{"formula": "gallium mononitride (GaN)", "case": "Fe(Ga)–N(i) complex, charge +2, spin 2, about C1 symmetry, nucleus: Ga with 4 N at 1.93 to 1.97 Å, 3.19 Å from the atom with the most spin", "xc": "PBEsol on HSE06 geometries", "remark": "may be spin-contaminated", "⁶⁹Ga quadrupole coupling constant [MHz]": 7.69, "N↑ − N↓ in the atom's Voronoi cell [electrons]": 0.012}